Simulation summary

We ran r²SCAN+D4 on orthorhombic HgF·H2O (space group No. 65) and found that its net magnetization is 0.0 μB per atom.